First-principles data

reaction N2H4* → NH2NH* + H* on Ru(10-15) precovered with 0.6 p-cymene per nm², 1.69 nm² cell, cymene: p-cymene / r2SCAN+rVV10//rev-vdW-DF2 (remark: the same calculation in rev-vdW-DF2 missed its lab check on clean surfaces' barriers; the search may have missed a lower arrangement of the layer; the clean surface's cell may differ in width) / coverage-induced shift of the transition-state energy from its clean-surface value, both relative to the gas phase: 0.12 eV
the reaction Ni(CO)4* → Ni(CO)3* + CO* on Al/Ni-terminated NiAl(110) precovered with 4.3 CO per nm², 0.94 nm² cell / r2SCAN+rVV10//rev-vdW-DF2 (remark: the same calculation in rev-vdW-DF2 missed its lab check on clean surfaces' barriers; the clean surface was searched harder than the layer; the clean surface's value is doubtful) / coverage-induced shift of the transition-state energy from its clean-surface value, both relative to the gas phase: 0.28 eV
the reaction H2* → 2 H* on Ni/Si-terminated NiSi(111) precovered with 6.9 Cl per nm², 1.16 nm² cell / RPBE//rev-vdW-DF2 (remark: DFT didn't follow the whole path; it binds differently on the clean surface) / coverage-induced shift of the transition-state energy from its clean-surface value, both relative to the gas phase: 0.53 eV
reaction Rh(hfac)(CO)2* → Rh(CO)2* + hfac* on Rh(211) precovered with 5.6 Al per nm², 1.78 nm² cell, hfac: hexafluoroacetylacetonate / optB88-vdW//rev-vdW-DF2 (remark: the same calculation in rev-vdW-DF2 missed its lab check on clean surfaces' barriers; it binds differently on the clean surface; DFT didn't follow the whole path; the clean surface's value is doubtful) / coverage-induced shift of the transition-state energy from its clean-surface value, both relative to the gas phase: -0.12 eV
IrF6* → IrF5* + F* on Ir(211) precovered with 7.3 O/nm², cell cross-section 1.09 nm^2 / RPBE//rev-vdW-DF2 (remark: the layer rearranges into a higher form than its reference, and a lower one may exist; it binds differently on the clean surface) / coverage-induced shift of the transition-state energy from its clean-surface value, both relative to the gas phase: 2.77 eV
CH3OH* → CH3O* + H* on EtCp-precovered Mo(110) (2.3 EtCp/nm²), cell cross-section 1.75 nm^2 / rev-vdW-DF2 (remark: this method missed its lab check on clean surfaces' barriers; it binds differently on the clean surface; the clean surface's cell may differ in width) / coverage-induced shift of the transition-state energy from its clean-surface value, both relative to the gas phase: 0.50 eV
reaction AlH(CH3)2* → Al(CH3)2* + H* on Al-terminated γ-TiAl(110) precovered with 17.5 F per nm², cell cross-section 1.37 nm^2 / r2SCAN+rVV10//rev-vdW-DF2 (remark: the same calculation in rev-vdW-DF2 missed its lab check on clean surfaces' barriers; the layer has a lower arrangement that the search missed; the barrier may be too high, as the path starts above the reactants' lowest state; the surface itself rearranges; the layer rearranges into a higher form than its reference, and a lower one may exist; the search may have missed a lower arrangement of the layer; may include a further rebuilding of the surface; the slab's lower magnetic state isn't used; it binds differently on the clean surface) / coverage-induced shift of the transition-state energy from its clean-surface value, both relative to the gas phase: 1.64 eV
reaction Co(iPr-amd)2* → Co(CH3CH(CH3)NC(CH2)NCH(CH3)CH3)(iPr-amd)* + H* on Si-terminated CoSi2(111) precovered with 6.1 H per nm², 1.49 nm² cell, iPr-amd: N,N'-diisopropylacetamidinate / r2SCAN+rVV10//rev-vdW-DF2 (remark: the same calculation in rev-vdW-DF2 missed its lab check on clean surfaces' barriers; the clean surface was searched harder than the layer; may be bound too weakly, as this method favours another spin) / coverage-induced shift of the transition-state energy from its clean-surface value, both relative to the gas phase: 0.76 eV